The etch step (*O)3Si(OSi(CH3)3) + HF(g) + H2O(g) → (*O)2SiF(OSi(CH3)3) + *OH + H2O(g) (HF breaking the Si-O back bond, with H2O as the proton's relay) on amorphous SiO$_{2}$ bearing 2.1 trimethylsiloxy groups and 2.1 OH groups per nm² (at the silicon atom originally bound to oxygen at 1.59, 1.61, 1.65 and 1.65 Å, with the 1.61 Å bond being cleaved, 1.45 nm² slab model) was studied in HSE06-D3(BJ)//r2SCAN+rVV10 with a ωB97M-V cluster correction (remark: not checked against measurements; a better way to the gas may need less; one patch of a glass that a learned potential made; one site of one small amorphous model), where its energy required to desorb the volatile reaction product equals 0.43 eV.